Relaxed structures from a DFT study of these cases:
- the Cu-Cu pair (Cu on Ru's site) in RuAl (Pm-3m); CsCl type structure, 108-site supercell
- Cu on Ru's site in RuAl (Pm-3m); CsCl type structure, 108-site supercell

They can include metastable forms, forms that only their symmetry keeps from distorting, and reference structures, such as a clean host or a free molecule. Many lattices were held, and may come from another functional. Learned potentials proposed many of the starting structures, and made any amorphous part.

A supercell with Cu in place of Ru and Cu in place of Ru (54 Al, 2 Cu and 52 Ru atoms), relaxed in r2SCAN:
108
Lattice="8.9484 0 8.9484 0 8.9484 8.9484 -8.9484 0 8.9484" pbc="T T T"
Ru 0.002 0 2.993
Al -1.504 1.484 4.479
Al 1.494 1.489 4.481
Ru -3.062 0 5.961
Ru -0.015 0 5.973
Ru 2.983 0 5.964
Ru 0.006 2.977 5.974
Al -4.428 1.537 7.457
Al -1.518 1.482 7.457
Al 1.499 1.483 7.457
Al 4.466 1.483 7.457
Al -1.491 4.474 7.457
Al 1.501 4.501 7.457
Ru -0.015 0 8.941
Ru 2.983 0 8.95
Ru 5.98 0 8.941
Ru 0.006 2.977 8.94
Ru 2.983 2.997 8.941
Ru 5.96 2.977 8.94
Ru -8.869 0 8.953
Cu -5.966 0 8.997
Ru -3.062 0 8.953
Ru -5.966 2.903 8.953
Ru -2.977 2.989 8.956
Ru -0.006 5.959 8.956
Al -1.504 1.484 10.435
Al 1.494 1.489 10.433
Al 4.472 1.489 10.433
Al 7.47 1.484 10.435
Al -4.481 4.462 10.435
Al -1.491 4.474 10.423
Al 1.499 4.487 10.435
Al 4.467 4.487 10.435
Al -1.479 7.464 10.435
Al -7.495 1.53 10.491
Al -4.436 1.53 10.491
Al 1.453 7.419 10.491
Ru -5.966 0 11.903
Ru -2.985 0 11.941
Ru 0.002 0 11.921
Ru 5.963 0 11.921
Ru -5.966 2.98 11.941
Ru -0.013 2.996 11.911
Ru 2.983 2.98 11.921
Ru 5.979 2.996 11.911
Ru -2.969 5.952 11.911
Ru 2.983 5.968 11.941
Ru 2.983 0 11.96
Ru -2.969 2.996 11.952
Ru 8.935 2.996 11.952
Ru -0.013 5.952 11.952
Ru 5.979 5.952 11.952
Al -4.476 1.489 13.429
Al -1.479 1.484 13.427
Al 1.453 1.53 13.372
Al 4.512 1.53 13.372
Al -7.45 4.487 13.427
Al -4.481 4.487 13.427
Al -1.491 4.474 13.439
Al 1.499 4.462 13.427
Al 4.467 4.462 13.427
Al 7.457 4.474 13.439
Al -4.436 7.419 13.372
Al -1.504 7.464 13.427
Al 1.494 7.459 13.429
Al 4.472 7.459 13.429
Ru -2.968 0 14.921
Ru 0.08 0 14.909
Cu 2.983 0 14.866
Ru 2.983 2.903 14.909
Ru -5.966 2.997 14.921
Ru -2.988 2.977 14.923
Ru -0.006 2.989 14.906
Ru 5.972 2.989 14.906
Ru -5.966 6.045 14.909
Ru -2.977 5.959 14.906
Ru 0.006 5.971 14.923
Ru 2.983 5.951 14.921
Ru 5.96 5.971 14.923
Ru 8.942 5.959 14.906
Al -1.465 1.482 16.405
Al 1.445 1.537 16.405
Al 1.501 4.448 16.405
Al 4.464 4.448 16.405
Al -4.484 4.501 16.405
Al -1.491 4.474 16.405
Al -7.503 7.411 16.405
Al -4.428 7.411 16.405
Al -1.518 7.467 16.405
Al 1.499 7.465 16.405
Al 4.466 7.465 16.405
Al 7.484 7.467 16.405
Ru -0.006 2.989 17.905
Ru -5.966 6.045 17.901
Ru -2.977 5.959 17.905
Ru 0.006 5.971 17.888
Ru 2.983 5.951 17.889
Ru 5.96 5.971 17.888
Al -1.491 4.474 19.372
Al 1.499 4.462 19.384
Al -4.436 7.419 19.439
Al -1.504 7.464 19.384
Al 1.494 7.459 19.381
Al 4.472 7.459 19.381
Ru -0.013 5.952 20.859
Ru 2.983 5.968 20.87
Al 1.453 7.419 22.32
Al -1.479 7.464 22.376

A supercell with Cu in place of Ru and Cu in place of Ru (54 Al, 2 Cu and 52 Ru atoms), relaxed in r2SCAN:
108
Lattice="8.9484 0 8.9484 0 8.9484 8.9484 -8.9484 0 8.9484" pbc="T T T"
Ru -0.007 0.012 2.998
Al -1.499 1.489 4.477
Al 1.505 1.487 4.479
Ru -3.022 0.012 5.953
Ru -0.007 2.967 5.953
Ru 0.001 5.967 5.967
Al 1.458 4.45 7.423
Al -4.44 1.515 7.491
Al -1.499 1.49 7.461
Al 1.5 1.496 7.455
Al 4.465 1.496 7.455
Al -1.484 4.475 7.453
Ru -5.966 2.964 8.946
Ru 0.004 2.98 8.945
Ru 2.983 3.038 8.944
Ru 5.961 2.98 8.945
Ru 0.001 8.947 8.947
Ru 2.983 0.014 8.962
Ru -2.976 2.998 8.961
Ru 0.039 5.953 8.961
Al -7.453 1.479 10.428
Al -4.478 1.479 10.428
Al -1.491 1.484 10.433
Al 1.496 1.497 10.446
Al 4.47 1.497 10.446
Al 7.457 1.484 10.433
Al -4.488 4.479 10.435
Al -1.483 4.477 10.437
Al -1.484 7.461 10.439
Al 1.465 4.441 10.473
Al 4.5 4.441 10.473
Al 1.458 7.491 10.464
Ru -2.976 0.012 11.947
Ru -8.94 2.983 11.931
Ru -5.966 2.983 11.931
Ru -2.991 2.983 11.931
Ru -0.024 2.983 11.931
Ru 2.983 2.983 11.931
Ru 5.989 2.983 11.931
Ru -2.976 5.953 11.916
Ru 0.004 5.969 11.934
Ru 2.983 5.97 11.876
Ru 5.961 5.969 11.934
Ru -5.966 5.968 11.951
Al -4.488 1.487 13.427
Al -1.483 1.489 13.425
Al 1.465 1.525 13.389
Al 4.5 1.525 13.389
Al -7.453 4.486 13.435
Al -4.478 4.486 13.435
Al -1.491 4.481 13.43
Al 1.496 4.468 13.417
Al 4.47 4.468 13.417
Al 7.457 4.481 13.43
Al -4.44 7.423 13.399
Al -1.499 7.453 13.424
Al 1.5 7.459 13.418
Al 4.465 7.459 13.418
Ru 0.039 0.012 14.902
Ru 2.983 2.928 14.919
Ru -5.966 3.002 14.917
Ru -2.976 2.967 14.902
Ru 0.004 2.985 14.917
Ru 5.961 2.985 14.917
Ru -2.984 5.967 14.916
Ru 0.008 5.97 14.918
Ru 2.983 5.952 14.9
Ru 5.958 5.97 14.918
Cu -5.966 8.946 14.916
Ru -0.005 8.944 14.918
Ru 2.983 8.947 14.916
Ru 5.97 8.944 14.918
Ru -5.966 6.034 14.982
Al -1.484 1.49 16.41
Al 1.458 1.515 16.44
Al -4.44 4.45 16.371
Al -1.499 4.475 16.401
Al 1.5 4.47 16.408
Al 4.465 4.47 16.408
Al -7.533 7.457 16.405
Al -4.398 7.457 16.405
Al -1.505 7.457 16.405
Al 1.506 7.457 16.405
Al 4.46 7.457 16.405
Al 7.47 7.457 16.405
Ru -5.966 8.88 17.829
Ru -0.007 2.998 17.909
Cu -5.966 5.968 17.895
Ru -3.022 5.953 17.909
Ru -0.005 5.97 17.893
Ru 2.983 5.967 17.895
Ru 5.97 5.97 17.893
Ru -2.984 8.947 17.895
Ru 0.008 8.944 17.893
Ru 5.958 8.944 17.893
Al -1.499 4.477 19.386
Al 1.505 4.479 19.384
Al -4.44 7.491 19.412
Al -1.499 7.461 19.387
Al 1.5 7.455 19.392
Al 4.465 7.455 19.392
Ru -0.007 5.953 20.864
Ru -5.966 8.946 20.86
Ru 0.004 8.945 20.877
Ru 2.983 8.944 20.935
Ru 5.961 8.945 20.877
Al 1.458 7.423 22.347
Al -1.484 7.453 22.372

A supercell with Cu in place of Ru and Cu in place of Ru (54 Al, 2 Cu and 52 Ru atoms), relaxed in r2SCAN:
108
Lattice="8.9484 0 8.9484 0 8.9484 8.9484 -8.9484 0 8.9484" pbc="T T T"
Ru 0.001 0.004 2.984
Ru -0.001 2.979 2.982
Al -1.502 1.491 4.485
Al 1.497 1.494 4.48
Ru -3.036 0.001 5.966
Ru 2.986 0.003 5.968
Ru -2.983 2.982 6.019
Ru 0.002 2.979 5.967
Al -1.467 1.455 7.42
Al -1.459 4.507 7.419
Al -4.474 1.491 7.457
Al 1.489 1.489 7.454
Al 4.474 1.491 7.457
Al 1.486 4.48 7.457
Ru -5.965 0.001 8.895
Ru 0.002 0.001 8.944
Ru -2.983 0.054 8.948
Ru -5.912 2.982 8.948
Ru -0.05 2.979 8.944
Ru 2.972 2.98 8.945
Ru 5.963 2.98 8.946
Ru -2.987 5.916 8.944
Ru 2.986 0.003 8.959
Cu -2.976 2.99 8.955
Ru -0.013 5.953 8.959
Al -7.446 1.491 10.429
Al 1.486 1.491 10.445
Al 4.477 1.494 10.443
Al 7.452 1.488 10.434
Al 1.49 4.471 10.437
Al 4.471 4.469 10.434
Al -1.494 7.456 10.437
Al 1.492 7.458 10.425
Al -4.511 1.455 10.464
Al -1.459 1.453 10.472
Al -4.512 4.507 10.472
Al -1.464 4.502 10.468
Ru -2.987 0.001 11.933
Ru 5.964 0.004 11.93
Ru -5.964 2.979 11.933
Ru -2.987 2.979 11.881
Ru -0.013 2.994 11.918
Ru 2.987 2.982 11.93
Ru 5.978 2.995 11.93
Ru -2.972 5.953 11.918
Ru 0.013 5.978 11.944
Ru 2.987 5.966 11.932
Ru 5.962 5.965 11.931
Ru 2.97 8.936 11.933
Ru 2.987 0.004 11.981
Al -4.477 1.489 13.42
Al -1.486 1.491 13.417
Al 1.459 1.529 13.39
Al 4.511 1.528 13.398
Al -7.454 4.476 13.425
Al -4.474 4.48 13.417
Al -1.494 4.471 13.421
Al 1.492 4.459 13.424
Al 4.474 4.464 13.433
Al 7.456 4.473 13.438
Al -4.436 7.424 13.39
Al -1.507 7.458 13.424
Al 1.495 7.461 13.426
Al 4.477 7.462 13.428
Ru -2.972 0.003 14.917
Ru 0.05 0.004 14.918
Ru 2.983 2.929 14.915
Ru -5.962 2.993 14.917
Ru -2.986 2.98 14.904
Ru -0.002 2.982 14.918
Ru -5.961 6.015 14.918
Ru -2.984 5.964 14.918
Ru 0.001 5.966 14.918
Ru 2.97 5.967 14.902
Ru 5.961 5.967 14.915
Ru 0.001 8.936 14.902
Al -1.489 1.494 16.408
Al 1.467 1.528 16.442
Al -4.472 4.477 16.408
Al -1.497 4.469 16.402
Al 1.502 4.464 16.405
Al 4.438 4.498 16.369
Al -7.49 7.424 16.443
Al -4.438 7.433 16.442
Al -1.502 7.468 16.405
Al 1.497 7.462 16.408
Al 4.472 7.454 16.403
Al 7.463 7.451 16.405
Ru -0.002 0.004 17.896
Ru -0.001 2.995 17.909
Ru -5.961 5.964 17.896
Ru -2.97 5.964 17.909
Ru -0.001 5.965 17.893
Ru 2.984 5.967 17.893
Ru 5.962 8.938 17.894
Al -1.495 4.47 19.384
Al 1.507 4.473 19.387
Al -4.474 7.468 19.378
Al -1.492 7.472 19.387
Al 1.494 7.46 19.39
Al 4.474 7.451 19.394
Ru -0.013 5.953 20.867
Ru 2.972 5.978 20.892
Ru 0.013 8.938 20.892
Al 1.464 7.429 22.343
Al -1.49 7.46 22.374
Ru 0.013 5.978 23.852
Cu 2.976 8.942 23.856
